{"formula": "hexagonal LiNd3SiS7", "sg": "No. 173", "xc": "DD-r2SCANH", "remark": "4f levels left out", "theoretical band gap [eV]": 3.12}
{"formula": "Er3Sb5O12", "sg": "I-43m", "xc": "HSE06 hybrid DFT", "remark": "4f levels left out", "theoretical band gap [eV]": 4.22}